RaNbF6 (space group No. 12) | hybrid DFT (HSE06) | sizes of the largest moments within atomic spheres (Nb) 0.49 μB
K3TmSc2O6 (space group No. 12) | hybrid DFT (HSE06) (remark: 4f levels left out) | calculated least direct gap 5.62 eV
ordered inverse spinel MgGa2O4 (space group No. 91) | DFT (r2SCAN) | energy of formation -2.39 eV/atom
Zr2Al4C5 (space group R-3m) | DFT (r2SCAN) | bulk modulus 193 GPa
LaCuGe (space group P63/mmc) | DFT (r2SCAN) | electrons per atom (filled shells, La 5d) 2.0 | band centre from the Fermi level (filled shells, La 5d) -2.57 eV | electrons per atom (filled shells, La 4f) 0.2 | band centre from the Fermi level (filled shells, La 4f) -1.74 eV | electrons per atom (filled shells, Cu 3d) 9.7 | band centre from the Fermi level (filled shells, Cu 3d) -3.33 eV
Ca6PtAu5 (space group No. 65) | DFT (r2SCAN) | colour CIELAB (L*) 78 | colour CIELAB (a*) -8 | colour CIELAB (b*) 6 | colour CIELAB (C*) 10
Ca2MgPtO6 (space group No. 14) | DFT (r2SCAN) | energy of formation -2.11 eV/atom
Y6NSe3S2 (space group No. 12) | DFT (r2SCAN) | states at the Fermi level per eV per atom of its element (Y 4d) 0.52 | states at the Fermi level per eV per atom of its element (N 2p) 0.047 | states at the Fermi level per eV per atom of its element (Se 4p) 0.064 | states at the Fermi level per eV per atom of its element (S 3p) 0.044
ZrTaTe4 (space group C2/m) | r2SCAN+rVV10 | interband ε2 (3 eV) 5.7 | interband ε2 (5 eV) 11
KBa2WO6 (space group No. 14) | hybrid DFT (HSE06) | calculated least direct gap 0.79 eV
LiThBiS (space group P4/nmm) | DFT (r2SCAN) | energy of formation -1.32 eV/atom
BaPdSn (space group No. 14) | DFT (r2SCAN) | unscreened plasma energy of free electrons 1.98 eV | least unscreened plasma energy over polarisations 1.67 eV | lowest plasmon 10.77 eV | plasmonic quality −ε1/ε2 at 633 nm 0.18 | sunlight absorbed by an opaque piece 49 % | daylight through a 10 nm film 39 %
Pd8In2S (space group No. 71) | DFT (r2SCAN) | mean Bader basin volume (Pd) 16.6 Å³ | mean Bader basin volume (In) 14.8 Å³ | mean Bader basin volume (S) 13.6 Å³
ScPSe (space group No. 62) | DFT (r2SCAN) | mean Bader basin volume (Sc) 10.5 Å³ | mean Bader basin volume (P) 19.4 Å³ | mean Bader basin volume (Se) 25.3 Å³
CoC2O4·4H2O (space group No. 2) | r2SCAN+U+rVV10 shifted to the HSE06 gap | refractive index at long wavelengths 1.58 | electronic permittivity 2.49 | refractive index at 589 nm 1.60 | birefringence at long wavelengths 0.236 | birefringence at 589 nm 0.257 | Abbe number 42
ScV2Al20 (space group No. 227) | DFT (r2SCAN) | mean Bader basin volume (Sc) 12.3 Å³ | mean Bader basin volume (V) 15.3 Å³ | mean Bader basin volume (Al) 16.2 Å³